We ran r2SCAN on a neutral oxygen vacancy defect in La3CO2 in Immm, no. 71 (O-rich conditions) and found that its formation energy is 6.91 eV.

We ran r2SCAN on LiNiBi2 in P-3m1 and found that its density is 9.21 g/cm³, its energy above competing phases is 28 meV/atom, its cohesive energy is 2.90 eV/atom and its states at Fermi level is 0.30 per eV per atom.